crystal; symmetry; functional; bulk modulus [GPa]
cubic AlCo2Mo; Fm-3m, No. 225; DFT (PBEsol); 218
monoclinic Au2RhIr3La4; Cm, No. 8; DFT (r2SCAN); 92
Zr3Zn2O; P4132; DFT (PBEsol); 141
Pt4AuSn; P21/m; DFT (PBEsol); 226
monoclinic PdPtBa2; P2_1/m, No. 11; SG4; 39
rhombohedral ZnCuPt2; R-3m, No. 166; MACE-MPA-0 (machine-learned potential); 182
tetragonal PdMnYSi2; I-4m2, No. 119; DFT (PBEsol); 152
monoclinic InAlScYN4; Cm, No. 8; SevenNet-0 (machine-learned potential); 184
Sc3Te2S2; C2/m; PET-OMat-S (machine-learned potential); 55
triclinic Ag3MgCa4Sr4; P1, No. 1; PET-OMat-S (machine-learned potential); 21
tetragonal Bi3Pd4; I4/mmm, No. 139; DFT (r2SCAN); 109
Mg2HgZnS4; I-42m; PET-OMat-S (machine-learned potential); 57
orthorhombic AlPtMo5Ti; Pmm2, No. 25; DFT (r2SCAN); 237
Sc3Te2Se2; C2/m; MACE-MPA-0 (machine-learned potential); 46
In2Al2PSb2As; Cmm2; DFT (r2SCAN); 59
Ba4MgZnBi4; I222; PET-OMat-S (machine-learned potential); 27